Computed values

trigonal AlGa2P2Sb (space group P3m1)
functional: r2SCAN meta-GGA
minimum optical phonon frequency ω_min at the Γ point (imaginary modes negative): 53.31 1/cm
direction-averaged lattice contribution to the thermal conductivity at 300 K: 23.39 W m-1 K-1
lattice thermal conductivity κ⊥ (normal to c) at 300 K: 27.39 W m-1 K-1
c-axis lattice thermal conductivity at 300 K: 15.38 W m-1 K-1
isotropic average of the lattice thermal conductivity tensor at 300 K in the absence of isotopic disorder: 23.93 W m-1 K-1

tetragonal MoPt4W (space group P4/mmm), +2.4% uniaxial deformation along [001]
functional: r2SCAN meta-GGA
cell volume per atom: 15.4 Å3/atom

Mg3CdO4 (space group Cmmm), at 5 GPa
functional: PET-OMat-S (machine-learned potential)
cell volume per atom: 10.4 Å3/atom

monoclinic Ag3Au2 (space group C2/m)
functional: DFT (PBEsol)
bulk elastic modulus: 140 GPa

rhombohedral MgSe5Sn4 (space group R-3m), biaxially strained by -0.5% in the (0001) plane
functional: r2SCAN meta-GGA
density of electronic states g(E) within roughly 0.2 eV on either side of the Fermi level: 0.028 states/eV per atom
strain energy per atom: 0.349 meV atom⁻¹
mean biaxial stress (tension positive): -0.418 GPa

Ag2CS3 (space group P21/m)
functional: HSEsol
hole effective mass (harmonic mean over directions): 0.419 m0

Zn3Se2O (space group Cmc21)
functional: DFT (PBEsol)
ΔEf: -0.88 eV/atom

tetragonal Br2Cl4Cs2Si (space group I4/mmm)
functional: r2SCAN meta-GGA
cell volume per atom: 31.7 Å3/atom